{"formula": "monoclinic V2Cr2C3 (vanadium chromium carbide)", "sg": "C2/m, #12", "case": "partner: Ag(001), face: (3 1 -1)", "xc": "r²SCAN", "work of adhesion Wad on Ag(001) (r2SCAN) [J/m^2]": 1.74, "ratio of work of adhesion to work of cohesion for the interface with Ag(001) (DFT-r2SCAN)": 0.87, "r2SCAN interface energy with Ag(001) [J/m^2]": 0.99}